First-principles data

Task: estimate the r2SCAN-D4/SMD//B3LYP-D4 result for Y–O bond cleavage in Y(OH)F(H2O)-OY(OH)2(H2O) (a cluster model of Y2O3) by HF2⁻ in aqueous solution (3 added explicit waters, c(etchant) = 1 mol/L, via initial addition of the new group to the metal) (remark: this method missed its lab check; includes the metal's uptake of water; the metal may hold too few waters; forms with a further bridge, which can be much lower, were left out).
Answer: Gibbs energy of the product complex relative to the separated reactants (25 °C) -116.1 kJ/mol

Q: What does PBE0-D3(BJ)/SMD//B3LYP-D4 give for the reaction of HF with WO2(OH)–OWO2OH (model compound for WO3) that cleaves the W–O linkage in aqueous solution (3 added explicit waters, c(etchant) = 1 mol/L, via initial addition of the new group to the metal) (remark: this method missed its lab check; includes the metal's uptake of water; the metal may hold too few waters; forms with a further bridge, which can be much lower, were left out)?
A: The Gibbs energy of the product complex relative to the separated reactants (25 °C) is -13.9 kJ/mol.

Q: What does r2SCAN-D4/SMD//B3LYP-D4 give for the aqueous cleavage of the Si-N bond of Si(NH2)F2-NHSiH3 (a cluster model of silicon nitride) by two HF (3 further explicit waters, etchant at 1 mol/L, its parts already together, associative path) (remark: this method missed its lab check)?
A: The Gibbs energy of the product complex relative to the separated reactants (25 °C) is -125.6 kJ/mol.

Q: What does ωB97M-V/C-PCM//B3LYP-D4 give for the aqueous cleavage of the Zn-O bond of Zn(OH)(H2O)2-OIn(OH)2(H2O) (a cluster model of an oxide of In, Ga, Zn or Sn, such as IGZO or ITO) by H2O2 (keeping its O-O bond) (3 added explicit waters, c(etchant) = 1 mol/L, via initial addition of the new group to the metal) (remark: this method missed its lab check; includes the metal's uptake of water; the metal may hold too few waters; forms with a further bridge, which can be much lower, were left out)?
A: The Gibbs energy of the product complex relative to the separated reactants (25 °C) is -6.6 kJ/mol.